Computed values

## TiCr3C2N2 (C2/m)
r2SCAN+rVV10 results
electronic density of states near the Fermi level (within about 0.4 eV): 0.470 states/eV per atom

## Ti7Ni3 (P63mc)
r2SCAN+rVV10 results
electronic density of states near the Fermi level (within about 0.4 eV): 1.208 states/eV per atom

## Ga1 Hf6 Sb2 (P-62m, no. 189), Bi incorporated on the Sb sublattice (BiSb), on 1 of 6 sublattice sites
r2SCAN+rVV10 results
electronic density of states near the Fermi level (within about 0.4 eV): 0.347 states/eV per atom

## Al3 Pu1 (Pm-3m, no. 221), neutral Pu-site vacancy (VPu), supercell size: 32 atoms
PBEsol results
remark: not the ground state
electronic density of states near the Fermi level (within about 0.4 eV): 1.484 states/eV per atom
DOS spin polarization near E_F: 64.06 %
cell spin magnetic moment: 38.11 μB
largest atomic spin magnetic moment: 4.780 μB